Calculated properties

Q: What does r2SCAN+rVV10 give for Ge2SbInSe5 [P3m1]?
A: The calculated density is 5.817 g/cm³, the mean NN distance is 2.706 Å, the length of lattice vector a is 3.962 Å, the c is 32.63 Å and the first-shell ⟨d⟩ at the Se site is 2.844 Å.

Q: What does GFN1-xTB (tight binding) give for W2Mo2Se7Te [Pm] (remark: doubtful: it relaxed to a cell whose proportions differ from the given one's by over 8%)?
A: The lowest ω_opt(Γ) (< 0 if imaginary) is 30.41 1/cm.

Task: estimate the DFT-PBE result for magnesium zirconium nitride (Mg4ZrN4) [P-43m] ((001) biaxial strain, ε∥ = +1.5%, ε⊥ = 0).
Answer: static relative permittivity 13.1

Q: What does DFT-PBE give for CaOsO2Se [P4/mmm] (3 GPa)?
A: The relative change in volume ΔV/V0 is -2.893 %.